First-principles data

[transition-state theory on PBEsol] lone Ni adatom at a step of Rh(100) whose edge runs along a close-packed row (remark: the same calculation in r2SCAN+rVV10 missed its lab check on barriers): downhill hop rate across the step edge, per path, 25 °C = 8.3e-08 s⁻¹, downhill hop rate across the step edge, per path, 100 °C = 0.00074 s⁻¹, downhill hop rate across the step edge, per path, 250 °C = 24 s⁻¹, downhill hop rate across the step edge, per path, 400 °C = 7400 s⁻¹